Simulation summary

[strained cells' levels (r2SCAN, without spin-orbit coupling)] tetragonal CaRbAs (space group P4/nmm, #129): hole deformation potential Ξh = 2.3 eV
[strained cells' levels (r2SCAN, without spin-orbit coupling)] hexagonal BiBa3BO3 (space group P6_3/mmc, #194): hole deformation potential Ξh = 1.9 eV
[strained cells' levels (r2SCAN, without spin-orbit coupling)] rhombohedral ZrSiO3 (space group R-3, #148): hole deformation potential Ξh = 1.8 eV
[strained cells' levels (r2SCAN, without spin-orbit coupling)] orthorhombic Be2CdSe3 (space group Fdd2, #43): hole deformation potential Ξh = 1.7 eV
[strained cells' levels (r2SCAN, without spin-orbit coupling)] Ca3PN (space group Pm-3m): hole deformation potential Ξh = 2.6 eV
[strained cells' levels (r2SCAN, without spin-orbit coupling)] orthorhombic GeAsSe (space group Pnna, #52): hole deformation potential Ξh = 1.3 eV
[strained cells' levels (r2SCAN, without spin-orbit coupling)] MgZnSi2Sb4 (space group I-4): hole deformation potential Ξh = 1.8 eV
[strained cells' levels (r2SCAN, without spin-orbit coupling)] LiZn2InTe4 (space group I-42m): hole deformation potential Ξh = 1.4 eV
[strained cells' levels (r2SCAN, without spin-orbit coupling)] InAlSb2 (space group P-4m2): hole deformation potential Ξh = 3.0 eV
[strained cells' levels (r2SCAN, without spin-orbit coupling)] rhombohedral SnHfO3 (space group R-3, #148): hole deformation potential Ξh = 2.7 eV
[strained cells' levels (r2SCAN, without spin-orbit coupling)] wurtzite CdS (space group P63mc), temperature: 900, bands: hse06, carriers: holes, doping: 19: hole deformation potential Ξh = 1.6 eV
[strained cells' levels (r2SCAN, without spin-orbit coupling)] Ca2W3O8 (space group Cm): hole deformation potential Ξh = 1.6 eV
[strained cells' levels (r2SCAN, without spin-orbit coupling)] orthorhombic ZnMg3O4 (space group Pmn2_1, #31): hole deformation potential Ξh = 2.0 eV
[strained cells' levels (r2SCAN, without spin-orbit coupling)] monoclinic Rb4P2Se9 (space group C2/c, #15): hole deformation potential Ξh = 0.6 eV
[strained cells' levels (r2SCAN, without spin-orbit coupling)] tetragonal AlInAg2Se4 (space group I-4, #82): hole deformation potential Ξh = 2.0 eV
[strained cells' levels (r2SCAN, without spin-orbit coupling)] rhombohedral Ga4CdAs4S (space group R3m, #160): hole deformation potential Ξh = 2.8 eV